First-principles data

orthorhombic Sn2Ge9Si2 (space group P222_1, no. 17); HSEsol; theoretical E_g: 1.2 eV
orthorhombic Zn5O4F2 (space group Pmn2_1, no. 31); DD-RSH-CAM with spin-orbit coupling; theoretical E_g: 4.4 eV
trigonal Co31Pt9Cu6Ge2 (space group P3m1, no. 156); r2SCAN; theoretical E_g: 0.0 eV
cubic barium diselenide (space group Pa-3, no. 205); HSE06; theoretical E_g: 2.8 eV
orthorhombic Ca3AlAs3 (space group Pnma, no. 62); G0W0 with spin-orbit coupling; theoretical E_g: 1.7 eV
cubic magnesium germanide; SCAN; theoretical E_g: 0.4 eV [expt.: band gap = 0.57 eV (0 K, indirect)]
Hf4InBi2N2 (space group P63/mmc); r2SCAN; theoretical E_g: 0.0 eV
orthorhombic Ni11Pt20Cu4Au4Zn3 (space group Cmmm, no. 65); r2SCAN; theoretical E_g: 0.0 eV